Computed values

Within HISS, S substituting for Br (next to 6 K) in CsK2Br3 in P-3m1 (1 in 12) is found to have a calculated E_LUMO − E_HOMO of 2.795 eV, a cell spin magnetic moment of 1 μ_B and a maximum site-projected spin moment of 0.874 μ_B.